DFT results

formula  space group  functional  shear modulus [GPa]  elastic modulus [GPa]
Heusler Cu₂HfAl  Fm3̄m  DFT-r2SCAN  59  157